## SrCa2SnS4 (space group P4/mmm)
r2SCAN results
ρ_calc: 3.49 g/cm^3
cohesive energy Ec: 4.56 eV/atom

## KAuTe (space group P6_3/mmc)
PBE results
ρ_calc: 6.13 g/cm^3
formation energy ΔEcp relative to the most competing phases: -59 meV/atom
cohesive energy Ec: 2.79 eV/atom
total DOS at the Fermi energy: 0.034 per eV per atom

## Rb2AgVSe4 (space group Fddd)
PBE results
ρ_calc: 4.09 g/cm^3
formation energy ΔEcp relative to the most competing phases: -74 meV/atom
cohesive energy Ec: 3.37 eV/atom

## SrCa2TeO6 (space group P2_1/c), non-spin-polarized
r2SCAN results
ρ_calc: 4.69 g/cm^3
cohesive energy Ec: 5.09 eV/atom

## Rb3YF6 (space group I4/mmm)
r2SCAN results
ρ_calc: 3.25 g/cm^3
formation energy ΔEcp relative to the most competing phases: 103 meV/atom
cohesive energy Ec: 4.62 eV/atom

## CeCoC2 (space group Amm2)
r2SCAN results
ρ_calc: 7.26 g/cm^3
cohesive energy Ec: 6.29 eV/atom
total DOS at the Fermi energy: 0.57 per eV per atom

## Mn2RhSb3 (space group P6322)
r2SCAN results
ρ_calc: 7.80 g/cm^3
cohesive energy Ec: 3.55 eV/atom
total DOS at the Fermi energy: 0.422 per eV per atom

## CaBeGe (space group P4/nmm)
r2SCAN results
ρ_calc: 3.62 g/cm^3
cohesive energy Ec: 3.70 eV/atom
total DOS at the Fermi energy: 0.097 per eV per atom

## Na2PbCl4 (space group I4/mmm)
r2SCAN+rVV10 results
ρ_calc: 3.56 g/cm^3
formation energy ΔEcp relative to the most competing phases: 60 meV/atom
cohesive energy Ec: 3.31 eV/atom

## FeCoAs (space group P-62m)
r2SCAN results
ρ_calc: 8.43 g/cm^3
formation energy ΔEcp relative to the most competing phases: 201 meV/atom
cohesive energy Ec: 4.12 eV/atom
total DOS at the Fermi energy: 0.28 per eV per atom

## Ti2BS (space group P-3m1)
PBE results
ρ_calc: 4.24 g/cm^3
formation energy ΔEcp relative to the most competing phases: 305 meV/atom
cohesive energy Ec: 5.85 eV/atom
total DOS at the Fermi energy: 0.68 per eV per atom

## LiPtCrO4 (space group Imma)
PBEsol results
ρ_calc: 7.10 g/cm^3

## NaCuMnO4 (space group P2_1/m)
r2SCAN+U results
ρ_calc: 4.28 g/cm^3

## KSiBS4 (space group I222)
r2SCAN results
ρ_calc: 2.06 g/cm^3
formation energy ΔEcp relative to the most competing phases: -8 meV/atom
cohesive energy Ec: 4.28 eV/atom

## PbSn2IF5 (space group Cm)
r2SCAN+rVV10 results
ρ_calc: 6.34 g/cm^3
formation energy ΔEcp relative to the most competing phases: -3 meV/atom
cohesive energy Ec: 3.96 eV/atom

## Mn6Ir2N (space group C2/m)
r2SCAN results
ρ_calc: 10.36 g/cm^3
formation energy ΔEcp relative to the most competing phases: 35 meV/atom
cohesive energy Ec: 4.68 eV/atom
total DOS at the Fermi energy: 0.45 per eV per atom

## cubic CsSrCl3 (space group Pm-3m)
PBE results
ρ_calc: 2.90 g/cm^3
cohesive energy Ec: 3.67 eV/atom

## Ni3Sb2S2 (space group C2/m)
r2SCAN results
ρ_calc: 6.61 g/cm^3
cohesive energy Ec: 3.90 eV/atom
total DOS at the Fermi energy: 0.288 per eV per atom

## Pd2BeAl (space group Fm-3m)
r2SCAN results
ρ_calc: 8.07 g/cm^3
formation energy ΔEcp relative to the most competing phases: 48 meV/atom
cohesive energy Ec: 4.60 eV/atom
total DOS at the Fermi energy: 0.35 per eV per atom

## Ba2P2PoS5 (space group P1)
r2SCAN+rVV10 results
ρ_calc: 4.17 g/cm^3
cohesive energy Ec: 4.17 eV/atom

## Rb2CuAuBr6 (space group I4/mmm)
r2SCAN+rVV10 results
ρ_calc: 5.01 g/cm^3
formation energy ΔEcp relative to the most competing phases: -5 meV/atom
cohesive energy Ec: 2.87 eV/atom

## Na2AgGdBr6 (space group C2)
r2SCAN+rVV10 results
ρ_calc: 4.44 g/cm^3
formation energy ΔEcp relative to the most competing phases: 21 meV/atom
cohesive energy Ec: 3.50 eV/atom

## beta-MoGe2 (space group I4/mmm)
r2SCAN results
ρ_calc: 8.88 g/cm^3
cohesive energy Ec: 4.56 eV/atom
total DOS at the Fermi energy: 0.116 per eV per atom
measured: density = 8.91 g/cm³ (β, MoSi2 type, calculated from X-ray cell)

## MgNiZn2 (space group F-43m)
r2SCAN results
ρ_calc: 6.50 g/cm^3
cohesive energy Ec: 2.44 eV/atom
total DOS at the Fermi energy: 0.347 per eV per atom